Simulation summary

1. Mg3P2 (#164): GGA-PBEsol calculated lowest direct bandgap 1.757 eV [observed: Mg3P2 (Ia-3): band gap 1.6 eV (approximate value)]
2. SrAgCuSi (#160): LDA near-Fermi-level density of states (DOS, window half-width ≈ 0.2 eV) 0.337 states/eV per atom, ⟨vF⟩ 7.160 10⁵ m/s